Calculations on adsorbed PF3 on the (111) surface of iridium (slab cell with a surface area of 1.03 nm²) with harmonic free energies on RPBE//rev-vdW-DF2 (remark: rough, and ignores reactions) yield an equilibrium coverage at 200 °C and 10 Pa PF3 of 3.9 per nm², an equilibrium coverage at 300 °C and 10 Pa PF3 of 0.0 per nm² and an equilibrium coverage at 400 °C and 10 Pa PF3 of 0.0 per nm².